formula	space group	system	functional	result
Ba5OS4	R-3m	temperature: 900, bands: hse06, carriers: electrons, doping: 19	AMSET without the carriers' screening of phonons (r2SCAN's bands fitted to HSE06's, with spin-orbit coupling)	μn at 900 K from AMSET 4 cm2/V·s; AMSET electron mobility along the second-best axis at 900 K 4 cm2/V·s; relative contribution of polar optical phonons to electron scattering in the pure crystal at 900 K 98 %; polar optical phonon scattering rate of electrons in the pure crystal at 900 K 861.5 per ps; electron drift mobility μ computed using AMSET at a carrier density of 10¹⁹ cm⁻³ and 900 K 4 cm2/V·s; electrical conductivity at an electron concentration of 10¹⁹ cm⁻³ and 900 K (AMSET) 6 S/cm
GeO4Zr	I4_1/a	-	AMSET without the carriers' screening of phonons (r2SCAN's bands fitted to HSE06's, with spin-orbit coupling)	μn at 900 K from AMSET 2 cm2/V·s; n-type PF_max at 900 K calculated with AMSET 6.4 μW/(cm K²); AMSET-predicted Seebeck coefficient α at 900 K for 10¹⁹ cm⁻³ electron doping -537 μV K⁻¹; peak n-type ZT at 900 K with an assumed lattice thermal conductivity 0.51; AMSET electron mobility along the second-best axis at 900 K 3 cm2/V·s; polar optical phonon scattering rate of electrons in the pure crystal at 900 K 461.9 per ps
chalcopyrite LiGaTe2	I-42d	-	AMSET without the carriers' screening of phonons (r2SCAN's bands fitted to HSE06's, with spin-orbit coupling)	μn at 900 K from AMSET 7 cm2/V·s; n-type PF_max at 900 K calculated with AMSET 14.6 μW/(cm K²); AMSET-predicted Seebeck coefficient α at 900 K for 10¹⁹ cm⁻³ electron doping -525 μV K⁻¹; peak n-type ZT at 900 K with an assumed lattice thermal conductivity 0.91; AMSET electron mobility along the second-best axis at 900 K 8 cm2/V·s; polar optical phonon scattering rate of electrons in the pure crystal at 900 K 221.1 per ps
N3TaZn2	Cmc2_1	temperature: 900, carriers: electrons, doping: 19	AMSET, without screening, in r2SCAN with spin-orbit coupling	μn at 900 K from AMSET 6 cm2/V·s; AMSET-predicted Seebeck coefficient α at 900 K for 10¹⁹ cm⁻³ electron doping -427 μV K⁻¹; n-type PF_max at 900 K calculated with AMSET 7.2 μW/(cm K²)
K4O21Te2U5	P-1	-	AMSET without the carriers' screening of phonons (r2SCAN's bands fitted to HSE06's, with spin-orbit coupling)	μn at 900 K from AMSET 0.0 cm2/V·s; n-type PF_max at 900 K calculated with AMSET 0.1 μW/(cm K²); AMSET-predicted Seebeck coefficient α at 900 K for 10¹⁹ cm⁻³ electron doping -587 μV K⁻¹; peak n-type ZT at 900 K with an assumed lattice thermal conductivity 0.01; AMSET electron mobility along the second-best axis at 900 K 0.0 cm2/V·s; polar optical phonon scattering rate of electrons in the pure crystal at 900 K 2535.2 per ps
TlInS2-III	P63/mmc	-	AMSET without the carriers' screening of phonons (r2SCAN's bands fitted to HSE06's, with spin-orbit coupling)	μn at 900 K from AMSET 18 cm2/V·s; n-type PF_max at 900 K calculated with AMSET 7.5 μW/(cm K²); AMSET-predicted Seebeck coefficient α at 900 K for 10¹⁹ cm⁻³ electron doping -344 μV K⁻¹; peak n-type ZT at 900 K with an assumed lattice thermal conductivity 0.47; AMSET electron mobility along the second-best axis at 900 K 20 cm2/V·s; polar optical phonon scattering rate of electrons in the pure crystal at 900 K 276.2 per ps
huanzalaite (MgO4W)	-	-	AMSET without the carriers' screening of phonons (r2SCAN's bands fitted to HSE06's, with spin-orbit coupling)	μn at 900 K from AMSET 0.0 cm2/V·s; n-type PF_max at 900 K calculated with AMSET 1.6 μW/(cm K²); AMSET-predicted Seebeck coefficient α at 900 K for 10¹⁹ cm⁻³ electron doping -583 μV K⁻¹; peak n-type ZT at 900 K with an assumed lattice thermal conductivity 0.14; AMSET electron mobility along the second-best axis at 900 K 0.0 cm2/V·s; polar optical phonon scattering rate of electrons in the pure crystal at 900 K 999.9 per ps
LiS2Sc	R-3m	-	AMSET without the carriers' screening of phonons (r2SCAN's bands fitted to HSE06's, with spin-orbit coupling)	μn at 900 K from AMSET 7 cm2/V·s; n-type PF_max at 900 K calculated with AMSET 12.1 μW/(cm K²); AMSET-predicted Seebeck coefficient α at 900 K for 10¹⁹ cm⁻³ electron doping -472 μV K⁻¹; peak n-type ZT at 900 K with an assumed lattice thermal conductivity 0.68; AMSET electron mobility along the second-best axis at 900 K 8 cm2/V·s; polar optical phonon scattering rate of electrons in the pure crystal at 900 K 424.9 per ps
Cs2Se3Si	C2/m	-	AMSET without the carriers' screening of phonons (r2SCAN's bands fitted to HSE06's, with spin-orbit coupling)	μn at 900 K from AMSET 1 cm2/V·s; n-type PF_max at 900 K calculated with AMSET 0.6 μW/(cm K²); AMSET-predicted Seebeck coefficient α at 900 K for 10¹⁹ cm⁻³ electron doping -460 μV K⁻¹; peak n-type ZT at 900 K with an assumed lattice thermal conductivity 0.05; AMSET electron mobility along the second-best axis at 900 K 1 cm2/V·s; polar optical phonon scattering rate of electrons in the pure crystal at 900 K 1526.5 per ps
As4Cd3Cu2O16	P1	-	AMSET without the carriers' screening of phonons (r2SCAN's bands fitted to HSE06's, with spin-orbit coupling)	μn at 900 K from AMSET 0.0 cm2/V·s; n-type PF_max at 900 K calculated with AMSET 0.2 μW/(cm K²); AMSET-predicted Seebeck coefficient α at 900 K for 10¹⁹ cm⁻³ electron doping -588 μV K⁻¹; peak n-type ZT at 900 K with an assumed lattice thermal conductivity 0.02; AMSET electron mobility along the second-best axis at 900 K 0.0 cm2/V·s; polar optical phonon scattering rate of electrons in the pure crystal at 900 K 1778.9 per ps
CaBiO3	R3	-	AMSET without the carriers' screening of phonons (r2SCAN's bands fitted to HSE06's, with spin-orbit coupling)	μn at 900 K from AMSET 0.0 cm2/V·s; n-type PF_max at 900 K calculated with AMSET 0.4 μW/(cm K²); AMSET-predicted Seebeck coefficient α at 900 K for 10¹⁹ cm⁻³ electron doping -561 μV K⁻¹; peak n-type ZT at 900 K with an assumed lattice thermal conductivity 0.04; AMSET electron mobility along the second-best axis at 900 K 0.0 cm2/V·s; polar optical phonon scattering rate of electrons in the pure crystal at 900 K 1704.1 per ps
InLa3Te6	Cmc2_1	-	AMSET without the carriers' screening of phonons (r2SCAN's bands fitted to HSE06's, with spin-orbit coupling)	μn at 900 K from AMSET 7 cm2/V·s; n-type PF_max at 900 K calculated with AMSET 7.2 μW/(cm K²); AMSET-predicted Seebeck coefficient α at 900 K for 10¹⁹ cm⁻³ electron doping -461 μV K⁻¹; peak n-type ZT at 900 K with an assumed lattice thermal conductivity 0.54; AMSET electron mobility along the second-best axis at 900 K 6 cm2/V·s; polar optical phonon scattering rate of electrons in the pure crystal at 900 K 297.8 per ps